Calculated properties

We ran r²SCAN ΔSCF on an In atom (with a share of the trapped electrons; neighbours O at 2.15, 2.18 and 2.19 Å; nearest metal Ga at 2.77 Å; 1.6 Å from the defect) at an O vacancy (charge 0; the missing O was bonded to 1 In and 1 Ga; nearest metals In at 1.6 Å, Ga at 1.6 Å, In at 3.2 Å, Zn at 3.6 Å and Ga at 3.8 Å) in amorphous InGaZnO4 of low density (4.75 g/cm³) (remark: not checked against measurements; a learned potential made the glass) and found that its ΔEB(In 3d) with respect to the pristine-film In average is 0.21 eV. We ran r²SCAN ΔSCF on a random atom in amorphous 4:1:1 indium-gallium-zinc oxide (without defects) (remark: not checked against measurements; a learned potential made the glass) and found that its mean In 3d core-level binding-energy shift over 8 sites (relative to the In mean in the defect-free film) is -0.01 eV, its XPS binding-energy shift of In 3d from the indium average in the defect-free film (lowest value among 8 sites) is -0.49 eV, its In 3d chemical shift with respect to the average In 3d binding energy in the defect-free film, highest of 8 sites is 0.39 eV, its 1σ width of the In 3d core-level shift (CLS) distribution for 8 sites is 0.25 eV, its average In 3d binding energy shift of the 3 In atoms coordinated by 5 O, with respect to the In average in the defect-free film is 0.06 eV and its average In 3d binding energy shift of the 4 In atoms coordinated by 6 O, with respect to the In average in the defect-free film is -0.16 eV. When an In atom (with a share of the trapped electrons; neighbours O at 2.07, 2.09, 2.09 and 2.31 Å; nearest metal Ga at 2.79 Å; 1.86 Å from the defect) at an O vacancy (charge 0; the missing O was bonded to 3 In and 1 Ga; nearest metals Ga at 1.6 Å, In at 1.9 Å, In at 2.4 Å, In at 2.5 Å and In at 3.7 Å) in amorphous ternary oxide containing indium and gallium in a mole ratio of 3 to 1 is calculated with r²SCAN ΔSCF (remark: not checked against measurements; a learned potential made the glass), the ΔEB(In 3d) with respect to the pristine-film In average is -0.29 eV. We ran LAK ΔSCF on r²SCAN geometries on a metal with a share of the trapped electrons at an O vacancy holding one H (charge -1; with two electrons trapped on metals) in amorphous In-Ga-Zn oxide (In:Ga:Zn = 4:2:3) (remark: not checked against measurements; a learned potential made the glass; without the cell's charged background, about 0.2 eV higher per unit of positive charge; most sites may ionize in a larger cell; some sites include a lasting rearrangement of the glass; most sites are probably less stable than at charge +1) and found that its average In 3d binding energy shift for 18 sites occupied by In, with respect to the In average in the defect-free film is -0.42 eV, its minimum In 3d core-level binding-energy shift over 18 In sites (relative to the In mean in the defect-free film) is -1.05 eV, its highest In 3d core-level shift among 18 In sites, relative to the mean In 3d binding energy of the defect-free film is 0.19 eV, its average In 3d binding energy shift of the 6 In atoms coordinated by 3 O, with respect to the In average in the defect-free film is -0.51 eV, its site-averaged indium 3d core-electron binding energy shift (ΔCEBE) for the 3 sites bonded to 3 oxygen and 1 hydrogen atoms, relative to the indium mean in the defect-free film is -0.16 eV and its average In 3d binding energy shift of the 7 In atoms coordinated by 4 O, with respect to the In average in the defect-free film is -0.39 eV. We ran LAK ΔSCF on r²SCAN geometries on an In atom (with a share of the trapped electrons; neighbours O at 2.22, 2.24, 2.26, 2.27, 2.30 and 2.58 Å; nearest metal In at 2.89 Å; 4.71 Å from the defect) at interstitial H (charge -1; as a hydroxyl; nearest metals Zn at 2.3 Å, In at 2.5 Å, Ga at 2.6 Å, In at 2.8 Å and In at 3.4 Å) in amorphous In-Ga-Zn oxide (In:Ga:Zn = 3:2:1) (remark: not checked against measurements; a learned potential made the glass; it may ionize in a larger cell; metals trap two of the electrons, and in HSE06 such forms are almost never as stable as charge +1; without the cell's charged background, about 0.2 eV higher per unit of positive charge) and found that its ΔEB(In 3d) with respect to the pristine-film In average is -0.18 eV. When a substitutional Bi impurity at the In site in bixbyite indium sesquioxide (Ia-3) (charge +2, on the In site with 6 O at 2.18 Å, atom: In with 6 O at 2.10 to 2.30 Å, 3.4 Å from the defect) is calculated with PBEsol ΔSCF on r²SCAN geometries (remark: such values missed their lab check, which had only other elements), the In 3d core-level shift relative to the same site in the perfect crystal is 0.79 eV and the In 3d binding energy minus its site-averaged value in the defect-free lattice is 0.80 eV. When an In atom (with a share of the trapped electrons; neighbours O at 2.15, 2.17, 2.20 and 2.34 Å; nearest metal In at 2.85 Å; 2.62 Å from the defect) at interstitial H (charge -1; as a hydroxyl; nearest metals Ga at 2.4 Å, In at 2.6 Å, In at 2.6 Å, In at 2.6 Å and In at 2.9 Å) in amorphous In-Ga-Zn oxide (In:Ga:Zn = 2:2:1) is calculated with LAK ΔSCF on r²SCAN geometries (remark: not checked against measurements; a learned potential made the glass; it may ionize in a larger cell; metals trap two of the electrons, and in HSE06 such forms are almost never as stable as charge +1; without the cell's charged background, about 0.2 eV higher per unit of positive charge), the ΔEB(In 3d) with respect to the pristine-film In average is -0.60 eV. When an In atom (neighbours O at 2.08, 2.13, 2.13 and 2.13 Å; H at 1.83 Å; nearest metal In at 3.07 Å; 1.83 Å from the defect) at an O vacancy holding one H (charge +1; as H on metal; the missing O was bonded to 3 In; nearest metals In at 2.0 Å, In at 2.3 Å, In at 2.4 Å, In at 3.1 Å and In at 3.6 Å) in amorphous 10:1:1 indium-gallium-zinc oxide is calculated with HSE06 ΔSCF on r²SCAN geometries (remark: not checked against measurements; a learned potential made the glass; without the cell's charged background, about 0.2 eV higher per unit of positive charge), the ΔEB(In 3d) with respect to the pristine-film In average is 0.15 eV. When an In atom (with a share of the trapped electrons; neighbours O at 2.10, 2.14, 2.16 and 2.32 Å; nearest metal In at 2.79 Å; 2.38 Å from the defect) at interstitial H (charge -1; as a hydroxyl; nearest metals Ga at 2.4 Å, In at 2.4 Å, Ga at 2.4 Å, In at 2.7 Å and Ga at 2.7 Å) in amorphous In-Ga oxide (In:Ga = 2:1) is calculated with r²SCAN ΔSCF (remark: not checked against measurements; a learned potential made the glass; the structure isn't a minimum in HSE06; metals trap two of the electrons, and in HSE06 such forms are almost never as stable as charge +1; without the cell's charged background, about 0.2 eV higher per unit of positive charge), the ΔEB(In 3d) with respect to the pristine-film In average is -0.09 eV. We ran HSE06 ΔSCF on r²SCAN geometries on an In atom (neighbours O at 2.05, 2.22, 2.33, 2.44 and 2.63 Å; H at 1.70 Å; nearest metal Zn at 3.05 Å; 1.7 Å from the defect) at interstitial H (charge -1; as H on metal; nearest metals In at 1.7 Å, Ga at 1.9 Å, Zn at 2.9 Å, Ga at 3.0 Å and Ga at 3.2 Å) in amorphous 3:1:2 indium-gallium-zinc oxide (remark: not checked against measurements; a learned potential made the glass; usually not the lowest form at this charge; without the cell's charged background, about 0.2 eV higher per unit of positive charge) and found that its ΔEB(In 3d) with respect to the pristine-film In average is 0.16 eV. When an In atom (neighbours O at 2.01, 2.11, 2.14, 2.16, 2.29 and 2.45 Å; nearest metal Ga at 3.10 Å; 2.45 Å from the defect) at an O vacancy (charge +2; the missing O was bonded to 1 In and 2 Ga; nearest metals Ga at 1.9 Å, In at 2.5 Å, Ga at 2.7 Å, In at 3.4 Å and Ga at 3.5 Å) in amorphous In-Ga oxide (In:Ga = 1:1) is calculated with r²SCAN ΔSCF (remark: not checked against measurements; a learned potential made the glass; includes a lasting rearrangement of the glass; without the cell's charged background, about 0.2 eV higher per unit of positive charge), the ΔEB(In 3d) with respect to the pristine-film In average is 0.15 eV. When an In atom (neighbours O at 2.12, 2.12, 2.14, 2.15, 2.17 and 2.36 Å; nearest metal Zn at 3.13 Å) in amorphous In-Ga-Zn oxide (In:Ga:Zn = 1:3:2) (defect-free, quenched sample 2) is calculated with HSE06 ΔSCF on r²SCAN geometries (remark: not checked against measurements; a learned potential made the glass), the ΔEB(In 3d) with respect to the pristine-film In average is -0.42 eV.